{"compound": "NiO8Re2", "space_group": "#164", "method": "mBJ", "largest local magnetic moment (spin contribution) [Bohr magnetons]": 1.813}